Simulation summary

According to rev-vdW-DF2, the fragmentation Ta(HF)NF(a) → TaNF(a) + HF(a) on (10-11)-oriented ε-TaN with nitrogen termination (remark: freeing the products takes more than this barrier; a reactant or product has no intact minimum) has a dTS(Ta-F), breaking bond of 3.18 Å, a magnitude of the imaginary vibrational wavenumber at the saddle point, slab kept rigid of 35 cm-1, a q_ads(TS), net Bader charge of 0.03 e and a ΔZPE‡ (forward) of 0.06 eV.